Computed values

compound, functional, remark, result
Al4CO4(010) [Cmc21] on Si3Ge(210) [P-4m2] [diamond structure (310)], r2SCAN+rVV10, -, separation work 1.88 J/m2; minimum distance across the interface d_min 1.74 Å; interface dipole Δ -0.39 eV
interface between TiN and CdTe(001), DFT-r2SCAN, -, areal energy density of the interface 1.19 J/m2
La0.5Bi0.5ScO3/PbSn0.25Ti0.75O3 on PbSn0.25Ti0.75O3(001), a dielectric-dependent hybrid+SOC, this method failed a lab check: barrier for electrons, barrier height for electrons going from La0.5Bi0.5ScO3 to PbSn0.25Ti0.75O3 -1.138 eV
fluorite-structured CaF2(111)/Mo(110) interface, r2SCAN+rVV10, -, interlayer distance at the interface 2.39 Å
MgZnO (Mg fraction 0.375)/MgZnO (Mg fraction 0.0625) heterojunction on a (0001) In0.125Ga0.875N substrate, HSE06+SOC, this method failed a lab check: barrier for holes, barrier height for holes going from Mg0.375Zn0.625O to Mg0.0625Zn0.9375O -0.281 eV
GdTaO4(11-1) [P2/c] grown on Sr4As2O(001) [I4/mmm], r2SCAN+rVV10 with HSE06 band edges, 4f levels left out, barrier height for holes going from GdTaO4 to Sr4As2O -3.90 eV; barrier height for electrons going from Sr4As2O to GdTaO4 -0.05 eV
NiB(010) [Cmcm] on SrGa4(112) [I4/mmm], r2SCAN+rVV10, -, separation work 1.91 J/m2; minimum distance across the interface d_min 2.37 Å; CPD 1.32 eV
Fm-3m Rb2SnCl6(110) on Pm-3m Ca3BiN(110), r2SCAN+rVV10 with HSE06 band edges, -, barrier height for holes going from Rb2SnCl6 to Ca3BiN -3.76 eV; barrier height for electrons going from Ca3BiN to Rb2SnCl6 -0.69 eV
Cu(001) on GaN(11−20) (wurtzite structure), r2SCAN+rVV10, this method failed its lab check, ideal work of separation (W_sep) 1.87 J/m2; work of adhesion W_ad (at most 2γ_metal) 1.87 J/m2; contact angle θ 94 degrees
LaAl0.75Sc0.25O3/PbTiO3 heterojunction on a (001) PbTiO3 substrate, a dielectric-dependent hybrid+SOC, -, barrier height for holes going from LaAl0.75Sc0.25O3 to PbTiO3 -1.080 eV; calculated E_g(LaAl0.75Sc0.25O3) 6.045 eV; calculated E_g(PbTiO3) 2.467 eV
amorphous Y0.8Be0.2O1.4 on Si, r2SCAN with hybrid band edges, a learned potential made the glass; this method failed its lab check, electron barrier height 2.03 eV; hole barrier height 2.875 eV
fluorite-structured NiSi2(111)/Be(0001) interface, r2SCAN+rVV10, -, ideal work of separation (W_sep) 1.98 J/m2; work of adhesion W_ad (at most 2γ_metal) 1.98 J/m2; contact angle θ 90 degrees; interlayer distance at the interface 1.91 Å
"GaP(110) [F-43m] grown on SiGe(110) [F-43m], coincidence cell 2", r2SCAN+rVV10, this method missed its lab check, barrier height for holes going from GaP to SiGe -0.76 eV; barrier height for electrons going from SiGe to GaP 0.34 eV
ThRh3(100) [Pm-3m] on As2Te3(100) [C2/m], r2SCAN+rVV10, -, minimum distance across the interface d_min 2.32 Å; interface dipole Δ 0.38 eV
crystalline Pd3Ti on amorphous Al2O3, r2SCAN with HSE06 band edges, a learned potential made the glass; doubtful, p-type SBH 4.101 eV
I4/mmm Bi2O2Te(101) on I41/amd ZrSiO4(100), r2SCAN+rVV10, -, separation work 0.57 J/m2; minimum distance across the interface d_min 1.98 Å; interface dipole Δ -1.36 eV